Simulation summary

1. CaO (calcium oxide): PBEsol+D3(BJ) (remark: doubtful: it includes the strain energy of another functional's geometry) formation energy per atom -3.16 eV atom⁻¹; vs measured: formation enthalpy -635.5 kJ/mol (298.15 K)